Calculated properties

transition-state theory on PBEsol with r²SCAN+rVV10's prefactor gives a single Ru adatom on W(110) with Ag in a quarter of its top layer (remark: not checked against measurements; the added element's arrangement is assumed; the prefactor is assumed, and may be tenfold off) a rate per path of exchange with a surface atom (25 °C) of 1.5e-15 s⁻¹, a rate per path of exchange with a surface atom (100 °C) of 5e-10 s⁻¹, a rate per path of exchange with a surface atom (250 °C) of 0.00096 s⁻¹ and a rate per path of exchange with a surface atom (400 °C) of 2.9 s⁻¹.
transition-state theory on r²SCAN+rVV10 gives a single Ru adatom on Mo(110) with Zn in a quarter of its top layer (remark: not checked against measurements; the added element's arrangement is assumed; the prefactor is assumed, and may be tenfold off) a rate per path of exchange with a surface atom (25 °C) of 2e-05 s⁻¹, a rate per path of exchange with a surface atom (100 °C) of 0.051 s⁻¹, a rate per path of exchange with a surface atom (250 °C) of 380 s⁻¹ and a rate per path of exchange with a surface atom (400 °C) of 54000 s⁻¹.